Simulation summary

According to rev-vdW-DF2, Ta3W2Mo (P3m1) has a density of states within about 0.2 eV of the Fermi level of 0.824 states/eV per atom.
According to LDA, the neutral Cu interstitial (Cu_i) in Ga6NP5 (C222) (24-atom cell, chemical potentials of the pure elements) (remark: doubtful: it includes the strain energy of another functional's geometry) has a formation energy of 1.58 eV.
At the HSE06 level, Ti at the vanadium position (Ti_V) (site 3 of 3) in VWN2 (P3m1) (1-in-12 replacement) shows a substitution energy of -1.37 eV.
According to LDA, VNbO4 (P2/c) has a density of states within about 0.4 eV of the Fermi level of 0.517 states/eV per atom, a spin polarisation near the Fermi level of 96.29 % and a largest spin moment on one atom of 1.684 μB.
According to r2SCAN, a neutral F interstitial in matlockite-type BaFI (P4/nmm) (24-atom cell) (remark: doubtful) has a net spin moment of the cell of 0.333 μB and a largest spin moment on one atom of 0.079 μB.
According to PBEsol, a neutral missing Ti atom (v_Ti) (next to 2 Al and 10 Ti) in Ti7Al (Fm-3m) (Ti-rich limit, 32-atom supercell) has a formation energy of 2.12 eV.
At the PBEsol level, vanadium at the Cu position in chalcostibite copper antimony disulphide (1-in-8 replacement) shows a substitution energy of 0.34 eV.
According to rev-vdW-DF2, a neutral Se-on-Te antisite (site 2 of 3) in Ta2Pt2Se5Te3 (P3m1) (36-atom cell, from the pure elements) (remark: doubtful: it includes the strain energy of another functional's geometry) has a formation energy of -0.71 eV.
At the PET-OMat-S (machine-learned potential) level, the neutral La self-interstitial (La_i) in LaRu2GeP (I4mm) (25-atom cell, chemical potentials of the pure elements) shows a formation energy of 6.11 eV.
At the MACE-MPA-0 (machine-learned potential) level, a neutral Ge vacancy (site 1 of 5) in Ge5Si (P2/m) (72-atom cell, Si-rich) shows a formation energy of 2.12 eV.
At the HSE06 level, a neutral Nb vacancy in Mg4AlNbO8 (F-43m) (56-atom cell) shows a calculated widest gap near the Fermi level of 2.463 eV, a calculated gap between filled and empty levels of 0.000 eV, a net spin moment of the cell of 5 μB and a largest spin moment on one atom of 0.729 μB.
At the MS0 level, a neutral missing Te atom (v_Te) (site 3 of 5) in Ge8SSe2Te5 (P1) (48-atom cell, chemical potentials of the pure elements) (remark: doubtful: it includes the strain energy of another functional's geometry) shows a formation energy of 2.28 eV.
At the HSE06 level, a neutral missing Y atom (v_Y) (18-fold site) in YCo3Ga2 (P6/mmm) (36-site supercell) (remark: doubtful) shows a net spin moment of the cell of 23.1 μB.
According to PBEsol, Hf3Ti2In3 (P63/mcm) has a volume of 20.1 Å³ per atom.
At the HSE06 level, r-TiAl2 shows a density of states within about 0.4 eV of the Fermi level of 0.326 states/eV per atom.
According to HSE06, the neutral H interstitial (H_i) in Ca2RuZn3 (R-3m) (24-atom cell, chemical potentials of the pure elements) (remark: doubtful: it includes the strain energy of another functional's geometry) has a formation energy of -0.28 eV.
According to PET-OMat-S (machine-learned potential), Pb at the Mg position (Pb_Mg) in MgTi3C (Pm-3m) (1-in-7 replacement) has a substitution energy of -0.97 eV.
According to vdW-DF3-opt1, the (100) face of CaRhSb2 (P4/nmm) (film 10.8 angstroms in thickness) has a work function of 4.26 eV.
According to HSE06, neutral antisite Zr on the Bi sublattice (Zr_Bi) in Zr6RuBi2 (P31m) (27-atom cell, chemical potentials of the pure elements) (remark: doubtful: it includes the strain energy of another functional's geometry) has a formation energy of 2.27 eV.
According to r2SCAN+D3(BJ)-ATM, the (110) face of Hf2Pt2GaBi (I-42d) (film 8.9 angstroms in thickness) has a work function of 4.10 eV.
According to r2SCAN, the (100) face of Au3In5Sb (Imm2) (film 9.3 angstroms in thickness) has a density of states within about 0.2 eV of the Fermi level of 0.389 states/eV per atom.
At the PET-MAD-S 1.6 (machine-learned potential) level, CaYPt4Sn2 (P-6m2) shows an elastic constant C44 of 47.38 GPa, a Poisson's ratio (Hill average) of 0.306, a longitudinal speed of sound in a polycrystal of 3.768 km/s, a transverse speed of sound in a polycrystal of 1.990 km/s and an elastic Debye temperature of 242.2 K.
At the BLYP level, the (110) face of TaIr8 (I4/mmm) (film 11.6 angstroms in thickness) shows a calculated band gap of 0.00 eV.
According to r2SCAN+rVV10, Cu at the Ga position (Cu_Ga) in La4Ga2Al (R-3m) (1-in-8 replacement) has a density of states within about 0.4 eV of the Fermi level of 0.856 states/eV per atom.
At the vdW-DF-cx level, Zr at the In position (Zr_In) in D019 Ti3In (x_Zr = 16.7%) shows a density of states within about 0.4 eV of the Fermi level of 1.245 states/eV per atom.
At the PBEsol level, the (001) face of MnFe4 (I4/mmm) (film 7.0 angstroms in thickness) shows a surface energy of 3.01 J/m².
According to r2SCAN, the (100) face of ScCoBN (P4/nmm) (film 9.9 angstroms in thickness) has a mean distance to the nearest neighbour of 1.773 Å, a distance between the film's outermost nuclei of 8.471 Å and a shortest distance between two atoms of 1.412 Å.
According to r2SCAN, the neutral O interstitial (O_i) in TaCuAl6 (P4/mmm) (32-site supercell) has a largest shift of a host atom of 0.389 Å.
According to PBEsol, the (100) surface of Mg4RhNi (I422) (12.4 Å film) has a work function of 3.46 eV.
At the LDA level, RuIr3Co2 (P-1) (remark: not the ground state) shows a density of states within about 0.4 eV of the Fermi level of 1.329 states/eV per atom, a spin polarisation near the Fermi level of 0.26 % and a largest spin moment on one atom of 0.457 μB.
At the r2SCAN level, SnPbGe5Se5Te2 (Imm2) shows a density of 5.963 g/cm³, a mean distance to the nearest neighbour of 2.717 Å, a lattice constant a of 4.030 Å, a lattice constant b of 5.895 Å, a lattice constant c of 31.39 Å and a mean distance from Sn to its 4 nearest neighbours of 2.855 Å.
According to PBEsol, CdCl2-type CoCl2 (R-3m) has a magnetic moment of 1.00 μB per atom.